DFT results

- trigonal Ga$_{6}$Au$_{2}$AgLi$_{3}$O$_{12}$ [#162], Zn$_{\mathrm{Ga}}$: the study of a defect (r2SCAN, against HSE06's band edges) mid-gap defect formation energy in the most favourable chemical-potential limit -0.45 eV
- BeGeAs2 [Pca21], interstitial H: the study of a defect (r2SCAN, against HSE06's band edges) mid-gap defect formation energy in the most favourable chemical-potential limit 2.17 eV
- rhombohedral AlGaO$_{3}$ [#148], F$_{\mathrm{i}}$: the study of a defect (r2SCAN, against HSE06's band edges) mid-gap defect formation energy in the most favourable chemical-potential limit 4.39 eV, interstitial incorporation energy of fluorine from its elemental phase, with the Fermi level at the centre of the band gap 1.43 eV
- LiNbO3-type TiMgO$_{3}$ [#161], V$_{\mathrm{O}}$: the study of a defect (r2SCAN, against HSE06's band edges) mid-gap defect formation energy in the most favourable chemical-potential limit -0.33 eV
- HfSn2S6 [P-31m], Ga on Sn's site: the study of a defect (r2SCAN+rVV10, against HSE06's band edges, with one trapped carrier's self-interaction removed) mid-gap defect formation energy in the most favourable chemical-potential limit 1.15 eV
- rhombohedral Ag$_{4}$Ca$_{4}$BAs$_{3}$S$_{12}$ [#146], P$_{\mathrm{S}}$: the study of a defect (r2SCAN, against HSE06's band edges, with one trapped carrier's self-interaction removed) mid-gap defect formation energy in the most favourable chemical-potential limit 2.54 eV
- orthorhombic GaZn$_{2}$CuTe$_{4}$ [#31], H$_{\mathrm{i}}$: the study of a defect (r2SCAN, against HSE06's band edges) mid-gap defect formation energy in the most favourable chemical-potential limit 1.85 eV
- monoclinic LuYO$_{4}$ [#8], Sr$_{\mathrm{Y}}$: the study of a defect (r2SCAN, against HSE06's band edges, with one trapped carrier's self-interaction removed) mid-gap defect formation energy in the most favourable chemical-potential limit -0.75 eV